Ga2O3 in the amorphous phase, O atom (bonded to 3 Ga at 1.85 to 1.92 Å), defect-free, quenched sample 8 by r2SCAN meta-GGA (remark: such values missed their lab check; a learned potential made the glass) -> ¹⁷O C_Q 4.60 MHz, electric field gradient asymmetry parameter 0.30
non-crystalline In–Ga–Zn oxide with [In]:[Ga]:[Zn] = 1:1:2, O atom (bonded to 1 In and 2 Zn; 2.78 Å from the defect) at an O vacancy holding one H (charge -1; as H on metal; the missing O was bonded to 2 Ga and 1 Zn; nearest metals Ga at 1.5 Å, Ga at 1.7 Å, Zn at 2.1 Å, Zn at 3.2 Å and Zn at 3.4 Å) by r2SCAN meta-GGA (remark: such values missed their lab check; a learned potential made the glass; metals trap two of the electrons, and in HSE06 such forms are almost never as stable as charge +1) -> ¹⁷O C_Q 3.86 MHz, electric field gradient asymmetry parameter 0.49
a-InGaZnO4 (low density, 5.53 g/cc), O atom (bonded to 1 In and 2 Ga; 3.09 Å from the defect) (the lower in coupling of 2 such) at an O vacancy with one H 2.7 Å away (charge -1; as H on metal; the missing O was bonded to 1 Ga and 2 Zn; the metals nearest to the vacant site are Ga at 1.4 Å, Zn at 1.8 Å, Ga at 2.9 Å, Zn at 3.4 Å and Ga at 3.7 Å) by r2SCAN meta-GGA (remark: such values missed their lab check; a learned potential made the glass; metals trap two of the electrons, and in HSE06 such forms are almost never as stable as charge +1) -> ¹⁷O C_Q 5.17 MHz, electric field gradient asymmetry parameter 0.50
amorphous Ga-Zn oxide (Ga:Zn = 5:1), O atom (bonded to 3 Ga at 1.84 to 1.99 Å), defect-free, quenched sample 4 by HSE06 on r²SCAN geometries (remark: such values missed their lab check; a learned potential made the glass) -> ¹⁷O C_Q 5.55 MHz
amorphous InGaO_x (In/Ga = 1/2), O atom (bonded to 3 In and 1 Ga; 2.97 Å from the defect) at an O vacancy holding two H (charge +2; as one H on metal and a hydroxyl; the missing O was bonded to 1 In and 2 Ga; nearest metals Ga at 1.9 Å, In at 2.2 Å, Ga at 2.5 Å, Ga at 2.8 Å and Ga at 3.6 Å) by r2SCAN meta-GGA (remark: such values missed their lab check; a learned potential made the glass) -> ¹⁷O C_Q -1.34 MHz, electric field gradient asymmetry parameter 0.70
non-crystalline In–Ga–Zn oxide with [In]:[Ga]:[Zn] = 1:4:1, O atom (bonded to 1 In and 2 Ga at 1.91 to 2.12 Å), defect-free, quenched sample 8 by r2SCAN meta-GGA (remark: such values missed their lab check; a learned potential made the glass) -> ¹⁷O C_Q 3.62 MHz, electric field gradient asymmetry parameter 0.53
non-crystalline In–Ga–Zn oxide with [In]:[Ga]:[Zn] = 4:2:3, O atom (bonded to 2 In and 2 Zn; 2.93 Å from the defect) at an O vacancy (charge 0; the missing O was bonded to 2 In and 1 Zn; nearest metals In at 1.8 Å, Zn at 2.0 Å, In at 2.1 Å, In at 3.5 Å and Ga at 3.5 Å) by LAK on r²SCAN geometries (remark: such values missed their lab check; a learned potential made the glass) -> ¹⁷O C_Q -1.49 MHz
non-crystalline In–Ga–Zn oxide with [In]:[Ga]:[Zn] = 5:1:6, O atom (bonded to 1 In and 3 Zn; 3.18 Å from the defect) at interstitial H (charge -1; as a hydroxyl; nearest metals Zn at 2.5 Å, Zn at 2.6 Å, Ga at 2.7 Å, In at 2.7 Å and In at 2.8 Å) by r2SCAN meta-GGA (remark: such values missed their lab check; a learned potential made the glass; it may ionize in a larger cell; metals trap two of the electrons, and in HSE06 such forms are almost never as stable as charge +1; includes a lasting rearrangement of the glass) -> ¹⁷O C_Q -3.01 MHz, electric field gradient asymmetry parameter 0.42
In2O3 in the amorphous phase, O atom (bonded to 3 In; 3.77 Å from the defect) at an O vacancy with one H 2.8 Å away (charge -1; as H on metal; the missing O was bonded to 4 In; the metals nearest to the vacant site are In at 1.8 Å, In at 2.1 Å, In at 2.1 Å, In at 2.6 Å and In at 3.7 Å) by r2SCAN meta-GGA (remark: such values missed their lab check; a learned potential made the glass; it may ionize in a larger cell; metals trap two of the electrons, and in HSE06 such forms are almost never as stable as charge +1) -> ¹⁷O C_Q 4.29 MHz, electric field gradient asymmetry parameter 0.12
amorphous InGaO_x (In/Ga = 1/5), O atom (bonded to 3 Ga; 2.57 Å from the defect) at an O vacancy holding one H (charge -1; as H on metal; the missing O was bonded to 3 Ga; nearest metals Ga at 1.7 Å, Ga at 1.8 Å, Ga at 2.2 Å, In at 3.2 Å and Ga at 3.4 Å) by LAK on r²SCAN geometries (remark: such values missed their lab check; a learned potential made the glass; metals trap two of the electrons, and in HSE06 such forms are almost never as stable as charge +1) -> ¹⁷O C_Q 6.19 MHz
amorphous InZnO_x (In/Zn = 1/1), O atom (bonded to 2 In and 2 Zn at 1.94 to 2.10 Å), defect-free, quenched sample 6 by HSE06 on r²SCAN geometries (remark: such values missed their lab check; a learned potential made the glass) -> ¹⁷O C_Q -2.22 MHz
non-crystalline In–Ga–Zn oxide with [In]:[Ga]:[Zn] = 2:1:3, O atom (bonded to 2 In and 2 Zn; 3.12 Å from the defect) at an O vacancy (charge 0; the missing O was bonded to 3 In and 1 Zn; nearest metals In at 1.7 Å, Zn at 1.9 Å, In at 2.5 Å, In at 2.6 Å and In at 3.2 Å) by r2SCAN meta-GGA (remark: such values missed their lab check; a learned potential made the glass; includes a lasting rearrangement of the glass) -> ¹⁷O C_Q 1.22 MHz, electric field gradient asymmetry parameter 0.84
non-crystalline In–Ga–Zn oxide with [In]:[Ga]:[Zn] = 1:3:2, O atom (bonded to 1 In, 1 Ga and 1 Zn; 3.42 Å from the defect) at an O vacancy holding one H (charge -1; as H on metal; the missing O was bonded to 2 Ga and 1 Zn; nearest metals Ga at 1.5 Å, Ga at 1.7 Å, Zn at 2.3 Å, Ga at 3.2 Å and Ga at 3.3 Å) by LAK on r²SCAN geometries (remark: such values missed their lab check; a learned potential made the glass; metals trap two of the electrons, and in HSE06 such forms are almost never as stable as charge +1; the sign means little, as η is near 1) -> ¹⁷O C_Q 4.40 MHz
amorphous GaZnO_x (Ga/Zn = 1/5), O atom (bonded to 1 Ga and 3 Zn; 3.84 Å from the defect) at interstitial H (charge +1; as a hydroxyl; nearest metals Zn at 2.4 Å, Ga at 2.5 Å, Zn at 2.6 Å, Zn at 2.6 Å and Zn at 2.8 Å) by r2SCAN meta-GGA (remark: such values missed their lab check; a learned potential made the glass; includes a lasting rearrangement of the glass) -> ¹⁷O C_Q 3.96 MHz, electric field gradient asymmetry parameter 0.15
amorphous In-Ga oxide (In:Ga = 1:1), O atom (bonded to 1 In and 2 Ga at 1.84 to 2.15 Å), defect-free, quenched sample 5 by HSE06 on r²SCAN geometries (remark: such values missed their lab check; a learned potential made the glass) -> ¹⁷O C_Q 5.47 MHz
non-crystalline In–Ga–Zn oxide with [In]:[Ga]:[Zn] = 2:1:2, O atom (bonded to 1 In and 3 Zn; 2.95 Å from the defect) at interstitial H (charge -1; as H on metal; nearest metals Zn at 1.7 Å, Zn at 1.7 Å, In at 3.2 Å, In at 3.2 Å and Zn at 3.5 Å) by HSE06 on r²SCAN geometries (remark: such values missed their lab check; a learned potential made the glass; usually not the lowest form at this charge) -> ¹⁷O C_Q 2.32 MHz
amorphous In-Ga-Zn oxide (In:Ga:Zn = 3:1:1), O atom (bonded to 1 In, 2 Ga and 1 Zn at 1.86 to 2.30 Å), defect-free, quenched sample 7 by HSE06 on r²SCAN geometries (remark: such values missed their lab check; a learned potential made the glass; the sign means little, as η is near 1) -> ¹⁷O C_Q 3.42 MHz
amorphous In-Zn oxide (In:Zn = 2:1), O atom (bonded to 2 In and 2 Zn; 3.81 Å from the defect) at interstitial H (charge +1; as a hydroxyl; nearest metals Zn at 2.4 Å, In at 2.5 Å, In at 2.6 Å, In at 2.7 Å and Zn at 2.8 Å) by HSE06 on r²SCAN geometries (remark: such values missed their lab check; a learned potential made the glass) -> ¹⁷O C_Q 2.60 MHz
amorphous InGaO_x (In/Ga = 2/1), O atom (bonded to 3 In and 1 Ga; 3.88 Å from the defect) at an O vacancy holding two H (charge +2; as one H on metal and a hydroxyl; the missing O was bonded to 1 In and 2 Ga; nearest metals Ga at 2.0 Å, Ga at 2.1 Å, In at 2.4 Å, In at 3.0 Å and Ga at 3.7 Å) by r2SCAN meta-GGA (remark: such values missed their lab check; a learned potential made the glass) -> ¹⁷O C_Q -2.20 MHz, electric field gradient asymmetry parameter 0.82
amorphous GaZnO_x (Ga/Zn = 1/1), O atom (bonded to 1 Ga and 2 Zn at 1.83 to 1.95 Å), defect-free, quenched sample 3 by r2SCAN meta-GGA (remark: such values missed their lab check; a learned potential made the glass) -> ¹⁷O C_Q 5.83 MHz, electric field gradient asymmetry parameter 0.39
non-crystalline In–Ga–Zn oxide with [In]:[Ga]:[Zn] = 3:1:2, O atom (bonded to 1 In, 1 Ga and 1 Zn; 3.03 Å from the defect) at an O vacancy with one H 2.3 Å away (charge -1; as H on metal; the missing O was bonded to 3 In and 1 Ga; the metals nearest to the vacant site are Ga at 1.8 Å, In at 2.1 Å, In at 2.3 Å, In at 2.7 Å and Zn at 3.0 Å) by HSE06 on r²SCAN geometries (remark: such values missed their lab check; a learned potential made the glass; the structure isn't a minimum in HSE06; it may ionize in a larger cell; metals trap two of the electrons, and in HSE06 such forms are almost never as stable as charge +1) -> ¹⁷O C_Q 5.20 MHz
non-crystalline In–Ga–Zn oxide with [In]:[Ga]:[Zn] = 10:1:1, O atom (bonded to 3 In at 2.07 to 2.31 Å), defect-free, quenched sample 7 by HSE06 on r²SCAN geometries (remark: such values missed their lab check; a learned potential made the glass) -> ¹⁷O C_Q 4.87 MHz
amorphous InZnO_x (In/Zn = 1/3), O atom (bonded to 3 Zn; to 4 Zn without the defect; 2.60 Å from the defect) at interstitial H (charge +1; as a hydroxyl; nearest metals Zn at 2.3 Å, Zn at 2.4 Å, Zn at 2.5 Å, Zn at 2.8 Å and In at 3.3 Å) by LAK on r²SCAN geometries (remark: such values missed their lab check; a learned potential made the glass; includes a lasting rearrangement of the glass) -> ¹⁷O C_Q 4.67 MHz
non-crystalline In–Ga–Zn oxide with [In]:[Ga]:[Zn] = 1:1:4, O atom (bonded to 1 In, 1 Ga and 2 Zn; 3.67 Å from the defect) at interstitial H (charge -1; as a hydroxyl; nearest metals Ga at 2.4 Å, Ga at 2.6 Å, Ga at 2.6 Å, Zn at 2.7 Å and Zn at 2.8 Å) by r2SCAN meta-GGA (remark: such values missed their lab check; a learned potential made the glass; it may ionize in a larger cell; metals trap two of the electrons, and in HSE06 such forms are almost never as stable as charge +1; includes a lasting rearrangement of the glass) -> ¹⁷O C_Q 1.76 MHz, electric field gradient asymmetry parameter 0.61
amorphous In-Ga oxide (In:Ga = 3:1), O atom (bonded to 4 In; 3.47 Å from the defect) at interstitial H (charge -1; as a hydroxyl; nearest metals In at 2.6 Å, In at 2.6 Å, In at 2.9 Å, In at 3.2 Å and In at 3.5 Å) by r2SCAN meta-GGA (remark: such values missed their lab check; a learned potential made the glass; metals trap two of the electrons, and in HSE06 such forms are almost never as stable as charge +1) -> ¹⁷O C_Q -2.27 MHz, electric field gradient asymmetry parameter 0.45
non-crystalline In–Ga–Zn oxide with [In]:[Ga]:[Zn] = 5:1:3, O atom (bonded to 3 In and 1 Zn; to 4 In without the defect; 2.41 Å from the defect) at an O vacancy (charge +2; the missing O was bonded to 3 In and 1 Zn; nearest metals Zn at 2.2 Å, In at 2.4 Å, In at 2.5 Å, In at 2.6 Å and In at 3.0 Å) by HSE06 on r²SCAN geometries (remark: such values missed their lab check; a learned potential made the glass) -> ¹⁷O C_Q -1.95 MHz
non-crystalline In–Ga–Zn oxide with [In]:[Ga]:[Zn] = 3:2:1, O atom (bonded to 1 In, 1 Ga and 1 Zn; 3.19 Å from the defect) at an O vacancy (charge 0; the missing O was bonded to 4 In; nearest metals In at 1.7 Å, In at 2.1 Å, In at 2.1 Å, In at 2.3 Å and Ga at 3.3 Å) by r2SCAN meta-GGA (remark: such values missed their lab check; a learned potential made the glass) -> ¹⁷O C_Q 4.06 MHz, electric field gradient asymmetry parameter 0.43
amorphous InZnO_x (In/Zn = 1/5), O atom (bonded to 1 In and 3 Zn; 2.86 Å from the defect) at interstitial H (charge +1; as a hydroxyl; nearest metals Zn at 2.3 Å, Zn at 2.4 Å, In at 2.5 Å, In at 2.7 Å and Zn at 2.9 Å) by r2SCAN meta-GGA (remark: such values missed their lab check; a learned potential made the glass) -> ¹⁷O C_Q 1.86 MHz, electric field gradient asymmetry parameter 0.53
amorphous In-Zn oxide (In:Zn = 5:1), O atom (bonded to 4 In; 3.97 Å from the defect) at interstitial H (charge -1; as H on metal; nearest metals In at 1.9 Å, In at 2.0 Å, Zn at 2.7 Å, In at 3.2 Å and In at 3.4 Å) by r2SCAN meta-GGA (remark: such values missed their lab check; a learned potential made the glass; usually not the lowest form at this charge; the sign means little, as η is near 1) -> ¹⁷O C_Q -1.90 MHz, electric field gradient asymmetry parameter 0.96
non-crystalline In–Ga–Zn oxide with [In]:[Ga]:[Zn] = 1:2:1, O atom (bonded to 3 Ga; 3.22 Å from the defect) at interstitial H (charge -1; as H on metal; nearest metals Ga at 1.6 Å, Ga at 2.7 Å, Ga at 2.9 Å, Zn at 3.2 Å and Zn at 3.4 Å) by r2SCAN meta-GGA (remark: such values missed their lab check; a learned potential made the glass; usually not the lowest form at this charge) -> ¹⁷O C_Q 5.84 MHz, electric field gradient asymmetry parameter 0.61
non-crystalline In–Ga–Zn oxide with [In]:[Ga]:[Zn] = 2:3:1, O atom (bonded to 1 In and 2 Ga; 3.41 Å from the defect) at an O vacancy holding two H (charge 0; as two H on metals; the missing O was bonded to 1 In and 2 Ga; nearest metals Ga at 1.8 Å, In at 2.2 Å, Ga at 2.4 Å, Ga at 3.4 Å and Ga at 3.8 Å) by r2SCAN meta-GGA (remark: such values missed their lab check; a learned potential made the glass) -> ¹⁷O C_Q 6.07 MHz, electric field gradient asymmetry parameter 0.38
non-crystalline In–Ga–Zn oxide with [In]:[Ga]:[Zn] = 4:1:1, O atom (bonded to 4 In; 2.46 Å from the defect) at interstitial H (charge -1; as a hydroxyl; nearest metals Ga at 2.4 Å, In at 2.7 Å, In at 2.7 Å, In at 2.9 Å and In at 3.1 Å) by r2SCAN meta-GGA (remark: such values missed their lab check; a learned potential made the glass; metals trap two of the electrons, and in HSE06 such forms are almost never as stable as charge +1; includes a lasting rearrangement of the glass) -> ¹⁷O C_Q 2.76 MHz, electric field gradient asymmetry parameter 0.57